1. h-BN (P63/mmc), B on N's site next to N on B's site, at the measured lattice, charge -1, spin 1/2, about C1 symmetry, nucleus: B with 2 N at 1.44 to 1.49 Å and 1 B at 1.60 Å, with the most spin: r²SCAN on HSE06 geometries (remark: this charge is never the stable one) quadrupole coupling eQVzz/h of ¹¹B 2.69 MHz, net spin on the atom (in its Voronoi cell) 0.288 electrons